Computed values

Within ωB97M(2)//PBE0-D3(BJ), the gas-phase reaction Ta(CH3O)5 → Ta(CH3O)3(HCHO) + CH3OH (remark: the same calculation in ωB97M-V missed its lab check on main-group barriers) is found to have a ΔH‡ at 298 K for one step of 186.6 kJ/mol.
Within PBE0-D3(BJ)//ωB97X-D3(BJ), the gas-phase abstraction pathway from MoOF4 + CH3 to MoOF3 + CH3F (remark: the same calculation in ωB97M-V missed its lab check on activation energies) is found to have an activation enthalpy at 298 K relative to the separated reactants on the doublet surface of 25.1 kJ/mol.
Within PBE0-D3(BJ)//ωB97X-D3(BJ), the gas-phase protolysis HfF4 + HCOOH → Hf(HCOO)F3 + HF (remark: the same calculation in ωB97M-V missed its lab check on activation energies; the saddle lies below the separated products) is found to have an activation enthalpy at 298 K relative to the separated reactants on the singlet surface of -13.7 kJ/mol.
the gas-phase reaction Al(CH3CH(CH2)CH3)2(Me-amd) → Al(CH3CH(CH2)CH2)(Me-amd) + CH3CH(CH3)CH3 (Me-amd: N,N'-dimethylacetamidinate) was studied in r2SCAN+rVV10//PBE0-D3(BJ) (remark: the same calculation in ωB97M-V missed its lab check on main-group barriers), where its ΔH‡ at 298 K for one step equals 221.1 kJ/mol.
the gas-phase proton-transfer reaction SiHCl3 + N2H4 → SiCl3NHNH2 + H2 was studied in CCSD(T)//ωB97X-D3(BJ) (remark: the same calculation in ωB97M-V missed its lab check on activation energies), where its activation enthalpy at 298 K relative to the separated reactants on the singlet surface equals 142.5 kJ/mol.
Within ωB97M-V//PBE0-D3(BJ), the gas-phase reaction AsH2(NEtMe) → AsH + HNEtMe (remark: not checked against measurements; the products need a change of spin) is found to have an enthalpy of activation, ΔH‡, at T = 298 K for one step of 175.7 kJ/mol, a ΔG^‡ for one step at 298 K, 1 bar of 176 kJ/mol, a ΔG^‡ for one step at 500 K, 1 bar of 176 kJ/mol and a ΔG^‡ for one step at 700 K, 1 bar of 177 kJ/mol.
the gas-phase reaction InMe2(nBu) → InHMe2 + C4H8 (C4H8: 1-butene) was studied in ωB97M-V//PBE0-D3(BJ) (remark: not checked against measurements), where its enthalpy of activation, ΔH‡, at T = 298 K for one step equals 141.7 kJ/mol, its ΔG^‡ for one step at 298 K, 1 bar equals 148 kJ/mol, its ΔG^‡ for one step at 500 K, 1 bar equals 151 kJ/mol and its ΔG^‡ for one step at 700 K, 1 bar equals 154 kJ/mol.
the gas-phase reaction Sc(NMe2)3 → ScH(NMe2)2 + MeN=CH2 was studied in CCSD(T)//PBE0-D3(BJ) (remark: not checked against measurements; the saddle lies below the separated products), where its enthalpy of activation, ΔH‡, at T = 298 K for one step equals 109.5 kJ/mol.
the gas-phase reaction ZnCl(NEt2) → ZnCl(NHEt) + C2H4 was studied in PBE0-D3(BJ) (remark: not checked against measurements), where its enthalpy of activation, ΔH‡, at T = 298 K for one step equals 263.6 kJ/mol and its one-step entropy change on activation at 298 K and 1 bar equals 4 J/(mol K).
Within CCSD(T)//PBE0-D3(BJ), the gas-phase reaction Si(iPr)4 → SiH(iPr)3 + propene (remark: not checked against measurements) is found to have an enthalpy of activation, ΔH‡, at T = 298 K for one step of 365.5 kJ/mol.
Within PW6B95-D3(BJ)//ωB97X-D3(BJ), the formation of Rh(NH2)2Cl(CO) from RhCl(CO) and N2H4 by gas-phase oxidative addition (remark: the same calculation in ωB97M-V missed its lab check on activation energies; spin-contaminated; a far lower saddle may exist) is found to have an activation enthalpy at 298 K relative to the separated reactants on the singlet surface of 65.3 kJ/mol.
Within PBE0-D3(BJ), the gas-phase reaction SiH3Cl → SiHCl + H2 (remark: the same calculation in ωB97M-V missed its lab check) is found to have an enthalpy of activation, ΔH‡, at T = 298 K for one step of 249.0 kJ/mol and a one-step entropy change on activation at 298 K and 1 bar of 16 J/(mol K).
the gas-phase reaction Si(nPr)Cl3 → SiHCl3 + propene was studied in ωB97M(2)//PBE0-D3(BJ) (remark: not checked against measurements), where its enthalpy of activation, ΔH‡, at T = 298 K for one step equals 325.6 kJ/mol.
Within PBE0-D3(BJ), the gas-phase reaction SEt2 → SHEt + C2H4 (remark: not checked against measurements) is found to have an enthalpy of activation, ΔH‡, at T = 298 K for one step of 269.9 kJ/mol and a one-step entropy change on activation at 298 K and 1 bar of 13 J/(mol K).
the gas-phase reaction Hf(N(CH3)2)3Cp → HfH(N(CH3)2)2Cp + CH3NCH2 was studied in PBE0-D3(BJ) (remark: the same calculation in ωB97M-V missed its lab check on main-group barriers), where its ΔH‡ at 298 K for one step equals 196.6 kJ/mol and its activation entropy of an individual reaction step at 298 K and 1 bar equals -24 J/(mol K).
the gas-phase ligand exchange RhCp(CO)2 + Al(CH3)3 → Rh(CH3)(CO)2 + Al(CH3)2Cp was studied in r2SCAN-D4//ωB97X-D3(BJ) (remark: not checked against measurements; the saddle lies below the separated products; part of the path wasn't followed, so the barrier may be higher), where its activation enthalpy at 298 K relative to the separated reactants on the singlet surface equals 45.3 kJ/mol.
the gas-phase oxidative addition Ir(hfac)(CO) + NH3 → IrH(hfac)(NH2)(CO) (hfac: hexafluoroacetylacetonate) was studied in PBE0-D3(BJ)//ωB97X-D3(BJ) (remark: the same calculation in ωB97M-V missed its lab check on activation energies), where its activation enthalpy at 298 K relative to the separated reactants on the singlet surface equals -80.9 kJ/mol.
the gas-phase abstraction Cu(dmap)2 + H → Cu(CH3N(CH3)CHCH(CH3)O)(dmap) + H2 (dmap: 1-dimethylamino-2-propoxide) was studied in r2SCAN-D4//ωB97X-D3(BJ) (remark: the same calculation in ωB97M-V missed its lab check on activation energies), where its activation enthalpy at 298 K relative to the separated reactants on the singlet surface equals -26.0 kJ/mol.
Within CCSD(T)//ωB97X-D3(BJ), the gas-phase proton-transfer reaction SiBr4 + HI → SiBr3I + HBr (remark: the same calculation in ωB97M-V missed its lab check on activation energies; its basis overbinds saddles with such heavy atoms, so the barrier is probably too low) is found to have an activation enthalpy at 298 K relative to the separated reactants on the singlet surface of 177.8 kJ/mol.
the gas-phase reaction AlH2Cp → AlH + CpH was studied in r2SCAN+rVV10//PBE0-D3(BJ) (remark: the same calculation in ωB97M-V missed its lab check on main-group barriers; the saddle lies below the separated products; a bond opens before this saddle, over an unknown barrier), where its ΔH‡ at 298 K for one step equals 196.2 kJ/mol.
Within r2SCAN-D4//ωB97X-D3(BJ), the gas-phase abstraction pathway from IrCl3 + CH3 to IrCl2 + CH3Cl (remark: the same calculation in ωB97M-V missed its lab check on activation energies; strong spin-orbit coupling is left out) is found to have a transition-state enthalpy relative to the free reactants at 298 K for the quartet pathway of 9.6 kJ/mol.
the gas-phase abstraction MoH2Cp2 + CH3 → MoHCp2 + CH4 was studied in ωB97M-V//ωB97X-D3(BJ) (remark: this method missed its lab check on activation energies), where its activation enthalpy at 298 K relative to the separated reactants on the doublet surface equals 5.7 kJ/mol.
Within ωB97M(2)//PBE0-D3(BJ), the gas-phase reaction SiH3OH → SiH2O + H2 (remark: the same calculation in ωB97M-V missed its lab check on main-group barriers) is found to have a ΔH‡ at 298 K for one step of 272.5 kJ/mol.
the formation of NiH(CH3)(CO)3 from Ni(CO)3 and CH4 by gas-phase oxidative addition was studied in CCSD(T)//ωB97X-D3(BJ) (remark: the same calculation in ωB97M-V missed its lab check on activation energies; a large T1 diagnostic; a far lower saddle may exist; its basis overbinds saddles with such heavy atoms, so the barrier is probably too low), where its activation enthalpy at 298 K relative to the separated reactants on the singlet surface equals 197.9 kJ/mol.
Within PW6B95-D3(BJ)//ωB97X-D3(BJ), the gas-phase ligand exchange Ru(C2H5)Cp(CO)2 + SiH2Cl2 → RuHCp(CO)2 + SiHCl2CH2CH3 (remark: not checked against measurements; part of the path wasn't followed, so the barrier may be higher) is found to have an activation enthalpy at 298 K relative to the separated reactants on the singlet surface of 162.6 kJ/mol.
the gas-phase abstraction Ru(cymene)(tmm) + OH → Ru(cyclo[C(C(CH3)2)CHCHC(CH3)CHCH])(tmm) + H2O (cymene: p-cymene, tmm: trimethylenemethane) was studied in ωB97M-V//ωB97X-D3(BJ) (remark: this method missed its lab check on activation energies), where its activation enthalpy at 298 K relative to the separated reactants on the doublet surface equals -28.6 kJ/mol.
the gas-phase reaction Si(CH3)3(OCH(CH2N(CH3)2)(CH3)) → CH3N(CH3)CH2C(CH3)O + SiH(CH3)3 was studied in ωB97M(2)//PBE0-D3(BJ) (remark: the same calculation in ωB97M-V missed its lab check on main-group barriers), where its ΔH‡ at 298 K for one step equals 290.4 kJ/mol.
Within CCSD(T)//PBE0-D3(BJ), the gas-phase reaction In(OiPr) → In(OH) + propene (remark: not checked against measurements) is found to have an enthalpy of activation, ΔH‡, at T = 298 K for one step of 258.5 kJ/mol.
the gas-phase protolysis Ti(N(CH3)2)4 + CH3OH → Ti(N(CH3)2)3(CH3O) + HN(CH3)2 was studied in ωB97M-V//ωB97X-D3(BJ) (remark: this method missed its lab check on activation energies), where its activation enthalpy at 298 K relative to the separated reactants on the singlet surface equals -7.1 kJ/mol.
Within ωB97M-V//ωB97X-D3(BJ), the gas-phase ligand exchange ScCl3 + SiH2I2 → ScCl2I + SiH2ClI (remark: not checked against measurements) is found to have an activation enthalpy at 298 K relative to the separated reactants on the singlet surface of 13.2 kJ/mol.
Within ωB97M(2)//PBE0-D3(BJ), the gas-phase reaction Al(NMe2)3 + H2O → Al(NMe2)2(OH) + HNMe2 (remark: not checked against measurements; the reactants first form a complex; the barrier from the reactants' complex may be much higher) is found to have a single-step enthalpy barrier at 298 K from separated reactants of -45.5 kJ/mol.
the gas-phase reaction W((CH3)3CN)2(N(CH3)2)2 → W((CH3)3CN)2(CH3NCH2) + HN(CH3)2 was studied in PBE0-D3(BJ) (remark: the same calculation in ωB97M-V missed its lab check on main-group barriers; the saddle lies below the separated products), where its ΔH‡ at 298 K for one step equals 173.3 kJ/mol and its activation entropy of an individual reaction step at 298 K and 1 bar equals -15 J/(mol K).